1. ScZr2Al6 in P6/mmm: r2SCAN meta-GGA states at the Fermi level 0.34 per eV per atom